DFT results

compound & symmetry & functional & V/N [Å^3/atom] \\
\hline
MgGe3Zn2O6 & P3m1 & SevenNet-0 (machine-learned potential) & 14 \\